{"formula": "GaTe", "case": "sheet", "xc": "WC", "conduction-band effective mass [m_e]": 0.27}